First-principles data

formula	symmetry	system	method	result
Al3CrO6	R3	-	r²SCAN+U	total magnetic moment per atom 0.00 μB/atom
BaZnSb	P4/nmm	-	r²SCAN	formation energy from the elements -0.70 eV per atom
FeAuF6	I4/m	-	r²SCAN+U	total magnetic moment per atom 0.38 μB/atom
LiAsF6	Fm-3m	-	GGA-PBE	shear modulus of elasticity 14 GPa; elastic modulus (E) 35 GPa
W2FeNiSi2	Cmcm	no spin	r²SCAN	formation energy from the elements -0.30 eV per atom
SrSeO3	P213	-	GGA-PBE	theoretical lowest direct bandgap 4.63 eV
Ba3Nb2Mo2O12	P4/mmm	-	r²SCAN	theoretical band gap E_g 0.00 eV
KPdSn4	I4/mcm	-	r²SCAN	V/N 30.0 Å³ per atom